First-principles data

Compound & Symmetry & System & Method & WF [eV] \\
\hline
FeRuTaSc(110) slab & P4mm & 8.7 Å slab & DFT (PBEsol) & 4.39 \\